* FeCo2Si [#123]: DFT (PBEsol) density 7.829 g/cm³, mean distance to the nearest neighbour 2.405 Å, lattice constant a 3.878 Å, lattice constant c 2.846 Å, mean distance from the Si site to its 8 nearest neighbours 2.405 Å
* SrCuTeO6 [#163]: PET-OMat-S (machine-learned potential) volume 14.0 Å³/atom
* TaMo2B2 [P4/mbm], +2.4% biaxial strain in the (001) plane: r²SCAN+SOC density of states within about 0.2 eV of the Fermi level 0.512 states/eV per atom, energy relative to the unstrained cell 25.02 meV/atom, mean in-plane stress, positive in tension 13.46 GPa
* LaY4AlO9 [Cm]: DFT (r2SCAN) (remark: doubtful) mean electron mass 0.91 m_e